DFT results

Bi2In3O8 (C2/m, No. 12); DFT (r2SCAN); elastic shear modulus: 33 GPa; tensile modulus: 90 GPa
Zr3Ni2Ge3 (Cmcm, No. 63); DFT (r2SCAN); elastic shear modulus: 86 GPa; tensile modulus: 219 GPa
Ni2Co(PO4)2 (P21, No. 4); r2SCAN+U; elastic shear modulus: 57 GPa; tensile modulus: 145 GPa
Y5SiS4 (I4/m, No. 87); r2SCAN+rVV10; elastic shear modulus: 58 GPa; tensile modulus: 145 GPa